First-principles data

With r²SCAN, we obtain for LaAl3Te6 (space group I422) a shear modulus G of 18 GPa and a Young's modulus (Y) of 43 GPa.
With r2SCAN+rVV10, we obtain for orthorhombic La1 Sb1 Se4 Sr1 (space group #62) a shear modulus G of 26 GPa and a Young's modulus (Y) of 66 GPa.
Calculations on tetragonal Cr1 Nb2 O10 Si1 (space group #81) with r2SCAN+rVV10 yield a shear modulus G of 55 GPa and a Young's modulus (Y) of 128 GPa.
Calculations on rhombohedral RaCd30S31 (radium cadmium sulfide) (space group #148) with GGA-PBEsol yield a shear modulus G of 36 GPa and a Young's modulus (Y) of 93 GPa.
Calculations on triclinic Sr8Ca7CuO16 (strontium calcium copper oxide) (space group #1) with r²SCAN yield a shear modulus G of 59 GPa and a Young's modulus (Y) of 148 GPa.
Calculations on monoclinic Ca4 Na2 O10 (space group #14) with r²SCAN yield a shear modulus G of 40 GPa and a Young's modulus (Y) of 103 GPa.
Calculations on monoclinic B2 Ba1 O4 (space group #15) with r2SCAN+rVV10 yield a shear modulus G of 28 GPa and a Young's modulus (Y) of 74 GPa. As measured, B2 Ba1 O4 (β, R3) has a shear modulus of 11 GPa and a Young's modulus of 30 GPa.
Calculations on Ho2Ge2O7 pyrogermanate with r²SCAN yield a shear modulus G of 65 GPa and a Young's modulus (Y) of 170 GPa.
Calculations on Na7TlCl8 (space group Fm-3m) with r2SCAN+rVV10 yield a shear modulus G of 15 GPa and a Young's modulus (Y) of 38 GPa.
Calculations on hexagonal ZnTa2O4 (zinc tantalum oxide) (space group #194) with r²SCAN yield a shear modulus G of 63 GPa and a Young's modulus (Y) of 169 GPa.
With r²SCAN, we obtain for hexagonal W-Co compound W4Co15 (space group #176) a shear modulus G of 109 GPa and a Young's modulus (Y) of 282 GPa.
With r²SCAN, we obtain for triclinic AgIrO3 (silver iridium oxide) (space group #2) a shear modulus G of 22 GPa and a Young's modulus (Y) of 60 GPa.
Calculations on TaNb3Ir5Ga (space group P2/m) with DFT-LDA yield a shear modulus G of 104 GPa and a Young's modulus (Y) of 277 GPa.
With r²SCAN, we obtain for orthorhombic Sr2InN (strontium indium nitride) (space group #63) a shear modulus G of 25 GPa and a Young's modulus (Y) of 62 GPa.
Calculations on tetragonal ZnBeS2 (zinc beryllium sulfide) (space group #122) with r²SCAN yield a shear modulus G of 50 GPa and a Young's modulus (Y) of 126 GPa.
Calculations on MgTi3O6 (space group R3) with r²SCAN yield a shear modulus G of 79 GPa and a Young's modulus (Y) of 209 GPa.
With r²SCAN, we obtain for monoclinic Al4 Ga3 Li7 Mg1 O15 (space group #12) a shear modulus G of 102 GPa and a Young's modulus (Y) of 249 GPa.
Calculations on trigonal Mg3In28CrN32 (magnesium indium chromium nitride) (space group #156) with r²SCAN yield a shear modulus G of 55 GPa and a Young's modulus (Y) of 145 GPa.
With r²SCAN, we obtain for hexagonal Mg-Zr-Al compound MgZr7Al6 (space group #187) a shear modulus G of 78 GPa and a Young's modulus (Y) of 188 GPa.
With r²SCAN, we obtain for trigonal Ba21 F12 O1 S8 Se6 (space group #157) a shear modulus G of 24 GPa and a Young's modulus (Y) of 61 GPa.
With r²SCAN, we obtain for cubic Dy5Al3O12 (dysprosium aluminum oxide) (space group #230) a shear modulus G of 75 GPa and a Young's modulus (Y) of 195 GPa.
Calculations on cubic Bi4Ni6O19 (bismuth nickel oxide) (space group #197) with r²SCAN yield a shear modulus G of 77 GPa and a Young's modulus (Y) of 197 GPa.
Calculations on orthorhombic AgCr2F7 (silver chromium fluoride) (space group #62) with r²SCAN yield a shear modulus G of 33 GPa and a Young's modulus (Y) of 81 GPa.
Calculations on tetragonal Cu2 Li1 P1 Se4 (space group #82) with GGA-PBEsol yield a shear modulus G of 21 GPa and a Young's modulus (Y) of 57 GPa.
Calculations on rhombohedral Co3 Ge1 Li1 O8 (space group #166) with r²SCAN yield a shear modulus G of 49 GPa and a Young's modulus (Y) of 122 GPa.
Calculations on monoclinic Cl2 F4 Pb1 Sn1 (space group #8) with r2SCAN+rVV10 yield a shear modulus G of 13 GPa and a Young's modulus (Y) of 35 GPa.
With r²SCAN, we obtain for orthorhombic Ag1 Cd1 Mg1 Se4 Tl1 (space group #17) a shear modulus G of 14 GPa and a Young's modulus (Y) of 38 GPa.
With r²SCAN, we obtain for monoclinic Hf2Ti7VN10 (hafnium titanium vanadium nitride) (space group #6) a shear modulus G of 186 GPa and a Young's modulus (Y) of 457 GPa.
Calculations on orthorhombic Bi1 Li1 Mg1 Mo1 O6 (space group #62) with r²SCAN yield a shear modulus G of 20 GPa and a Young's modulus (Y) of 53 GPa.
With r²SCAN, we obtain for cubic CuSn4S8 (copper tin sulfide) (space group #216) a shear modulus G of 27 GPa and a Young's modulus (Y) of 69 GPa.
Calculations on monoclinic Cu4 O24 Tc1 V6 W1 (space group #14) with r2SCAN+U+rVV10 yield a shear modulus G of 62 GPa and a Young's modulus (Y) of 162 GPa.
Calculations on monoclinic Bi3 Sb1 Sr8 Te2 (space group #6) with r2SCAN+rVV10 yield a shear modulus G of 15 GPa and a Young's modulus (Y) of 39 GPa.